Computed values

V2Co (I4/mcm) by r2SCAN => cell volume per atom 12 Å³ per atom
NaSrLaBr6 (P3) by HSE06 => ΔE_f -2.2 eV atom⁻¹